Computed values

We ran DFT (r2SCAN) on LiRa2IO6 (space group Fm-3m) and found that its average QTAIM charge of Li is 0.93 e, its average QTAIM charge of Ra is 1.65 e, its average QTAIM charge of I is 3.56 e and its average QTAIM charge of O is -1.30 e.
We ran DFT (r2SCAN) on Ti₆N (space group P3̄1m, trigonal) and found that its average QTAIM charge of Ti is 0.33 e and its average QTAIM charge of N is -1.95 e.
When KTlTeF₆ (space group P3̄1c, trigonal) is calculated with DFT (r2SCAN), the average QTAIM charge of K is 0.91 e, the average QTAIM charge of Tl is 0.91 e, the average QTAIM charge of Te is 2.74 e and the average QTAIM charge of F is -0.76 e.
When C26H30O19 (space group C2) is calculated with r2SCAN+rVV10, the average QTAIM charge of C is 0.49 e, the average QTAIM charge of H is 0.33 e and the average QTAIM charge of O is -1.19 e.